DFT results

| Compound | Symmetry | System | Method | Remark | Electron affinity [eV] | observed |
|---|---|---|---|---|---|---|
| orthorhombic Zn2CdO3 | Imm2, orthorhombic | (010) slab, slab thickness = 20.4 Å | revPBE | - | 5.35 | - |
| α-cristobalite silica | - | (100) slab, slab thickness = 10.1 Å | PBE0@PBE | - | 3.36 | SiO2 (phase not stated): electron affinity = 0.9 eV |
| trigonal HgSiN2 | P3m1, trigonal | (11-20) slab, slab thickness = 4.7 Å | DFT (LDA) | doubtful: the cells may differ in a second way, such as a distortion that only some of them made, so their differences needn't come from the stated change | 5.30 | - |
| monoclinic MoWS2Se2 | Pm, monoclinic | two-dimensional structure, N = 2 layers | r2SCAN+D3(BJ) | doubtful | 5.05 | - |